Computed values

Within rev-vdW-DF2, Rh(111) with adsorbed CH2NC(CH3)NC is found to have a minimum adsorbate–surface C–Rh distance of 1.97 Å, a minimum adsorbate–surface N–Rh distance of 2.02 Å, a length of the longest C-N bond within the adsorbed species of 1.42 Å and a d_C–C of the adsorbed species of 1.49 Å.